Computed values

triclinic C12H14Cl2N2O8 [P-1, No. 2] by r²SCAN+rVV10 shifted to the HSE06 gap → refractive index at 589 nm (at 30° from b) 1.54, refractive index at 589 nm (at 27° from a) 1.77, refractive index at 589 nm (at 18° from c) 1.80
triclinic C24H20Cd2Cl2N12O2 [P-1, No. 2] by r²SCAN+rVV10 → field gradient Vzz (Cd) 5.34 ×10²¹ V/m², field gradient's asymmetry (Cd) 0.52, field gradient Vzz (O) -15.1 ×10²¹ V/m², field gradient's asymmetry (O) 0.82, quadrupole coupling size (O) 9.35 MHz, highest NQR line (O) 2.55 MHz
monoclinic Y2NiB4O10 [P2_1/c, No. 14] by r²SCAN+U → magnetic moment 0.12 μB/atom
tetragonal Mn2GeTe2F2 [P-4m2, No. 115] by r²SCAN → magnetic moment 0.00 μB/atom
monoclinic K2TiSb2Se6 [C2/m, No. 12] by r²SCAN+rVV10 → electrons per atom (filled shells, K 3p) 6.0, band centre from the valence band top (filled shells, K 3p) -14.50 eV, electrons per atom (filled shells, Ti 3d) 2.6, band centre from the valence band top (filled shells, Ti 3d) -2.75 eV, electrons per atom (filled shells, Sb 5s) 1.9, band centre from the valence band top (filled shells, Sb 5s) -8.63 eV
Yb2V2O7 [Fd-3m] by r²SCAN+U → volume 11.1 Å³/atom
hexagonal CmHPo [P-6m2, No. 187] by r²SCAN → mean Bader charge (Cm) 1.59 e, mean Bader charge (H) -0.61 e, mean Bader charge (Po) -0.98 e
hexagonal Co2Sn3 [P6_3/mmc, No. 194] by r²SCAN → electrons per atom (filled shells, Co 3d) 8.0, band centre from the Fermi level (filled shells, Co 3d) -1.73 eV, electrons per atom (filled shells, Sn 5s) 1.5, band centre from the Fermi level (filled shells, Sn 5s) -7.35 eV, electrons per atom (filled shells, Sn 5p) 2.7, band centre from the Fermi level (filled shells, Sn 5p) -3.40 eV
monoclinic Ti4CSe5 [C2/m, No. 12] by r²SCAN → states at the Fermi level per eV per atom of its element (Ti 3d) 0.84, states at the Fermi level per eV per atom of its element (C 2p) 0.041, states at the Fermi level per eV per atom of its element (Se 4p) 0.24
triclinic NiSeO2 [P1, No. 1] by r²SCAN+U → energy above hull 327 meV/atom, density 4.79 g/cm³
orthorhombic Mg2Pt2Zn [Immm, No. 71] by r²SCAN → states at Fermi level with spin-orbit coupling 0.28 per eV per atom, cohesive energy with spin-orbit coupling 3.79 eV/atom
tetragonal CdBeBr4 [P-42c, No. 112] by r²SCAN+rVV10 → field gradient Vzz (Br) -23.5 ×10²¹ V/m², field gradient's asymmetry (Br) 0.82, quadrupole coupling size (Br) 175 MHz, highest NQR line (Br) 96.8 MHz
hexagonal Ni3In2Sn [P6/mmm, No. 191] by r²SCAN → bulk modulus 122 GPa
orthorhombic Pd3PtB [Imma, No. 74] by r²SCAN → formation energy -0.24 eV/atom
Ba3SnCl8 [I4/mmm] by r²SCAN+rVV10 → formation energy -2.54 eV/atom
BaAlGeH [P3m1] by r²SCAN → field gradient Vzz (Ba) 2.90 ×10²¹ V/m², field gradient's asymmetry (Ba) 0.00, quadrupole coupling size (Ba) 16.5 MHz, highest NQR line (Ba) 8.26 MHz, field gradient Vzz (Al) 0.83 ×10²¹ V/m², field gradient's asymmetry (Al) 0.00
monoclinic La4Ti9Si4O30 [C2/m, No. 12] by r²SCAN+U → magnetisation 0.084 T, spin polarisation at Fermi level 100 %
Ni5ZnGa4 [P4/mmm] by r²SCAN → interband ε2 (0.5 eV) 32, interband ε2 (0.75 eV) 9.1, interband ε2 (1 eV) 5.1, interband ε2 (1.25 eV) 6.0, interband ε2 (1.5 eV) 7.2, interband ε2 (2 eV) 8.6
triclinic C10H14B2Cl4MnN2O4 [P-1, No. 2] by HSE06 → computed band gap 2.62 eV
tetragonal Y5Pd2Ga [I4/mcm, No. 140] by r²SCAN → magnetic moment 0.09 μB/atom
orthorhombic Na2TlAsS4 [Pmn2_1, No. 31] by r²SCAN+rVV10 → computed band gap 1.88 eV
ScCo2B2C [I4/mmm] by r²SCAN → log moment slope with log volume 2.72, hydrostatic bulk modulus 212 GPa
tetragonal SrMg2ZnIn [I4mm, No. 107] by r²SCAN → plasma frequency 5.80 eV, rms Fermi velocity 7.36 ×10⁵ m/s, resistivity times mean free path 11.1 ×10⁻¹⁶ Ω m², lowest plasma frequency 5.75 eV, highest plasma frequency 5.90 eV, resistivity times mean free path along best axis 10.8 ×10⁻¹⁶ Ω m²
orthorhombic Sr2MgPd2 [Fdd2, No. 43] by r²SCAN → plasma frequency 3.32 eV, rms Fermi velocity 5.32 ×10⁵ m/s, resistivity times mean free path 24.9 ×10⁻¹⁶ Ω m², lowest plasma frequency 3.05 eV, highest plasma frequency 3.64 eV, resistivity times mean free path along best axis 21.5 ×10⁻¹⁶ Ω m²